Calculated properties

A surface O atom (bonded to 3 Mo, and to Si of the adsorbate; 0.3 Å above the adsorbate-free surface's top heavy atom) beside reacted SiMe3(OMe) (split into C3H9Si (on O) and CH3O (on Mo)) on half-monolayer (2×1) phase of O in triply coordinated sites on Mo(110) (adsorption density 0.89 nm⁻²) was studied in r2SCAN+rVV10 (remark: other products may be lower), where its shortest O–Mo bond length equals 2.14 Å, its O-Mo bond length (max) equals 2.25 Å and its substrate–adsorbate bond distance d(O–Si) equals 1.71 Å.